1. second transition state in the aqueous cleavage of the Si-O bond of Si(OH)F2-OSiH3 (a cluster model of SiO2) by acid hydrolysis with H3O⁺, 3 further explicit waters, etchant at 1 mol/L, associative path; at this point: H transfer: B3LYP-D4/C-PCM Si–O_LG distance (LG: leaving group) 1.796 Å, abs(ν_imag) 492 cm-1
2. the third transition state in the aqueous cleavage of the Si-O bond of Si(OH)3-OAl(OH)3⁻ (a cluster model of a silicate of Al) by water (helped by H3PO4), 3 further explicit waters, etchant at 1 mol/L, associative path; at this point: Si-O breaks: B3LYP-D4/C-PCM Si–O_LG distance (LG: leaving group) 2.244 Å, abs(ν_imag) 148 cm-1
3. second activated complex formed as HCl splits the silicon–oxygen bond of SiF3-OSiH3 (a cluster mimicking SiO2) in aqueous solution, 3 further explicit waters, etchant at 1 mol/L, its parts already together, associative path; at this point: H transfer: B3LYP-D4/C-PCM Si–O_LG distance (LG: leaving group) 1.698 Å, abs(ν_imag) 91 cm-1
4. the first transition state in the aqueous cleavage of the Si-O bond of SiH2(SiH3)-OH (a cluster model of silicon) by HF2⁻, 3 further explicit waters, etchant at 1 mol/L, associative path; at this point: Si-F forms: B3LYP-D4/C-PCM Si–O_LG distance (LG: leaving group) 1.693 Å, abs(ν_imag) 72 cm-1, Si···F distance for the bond being formed 2.411 Å, angle between the incoming and leaving groups at the reaction center 80 degrees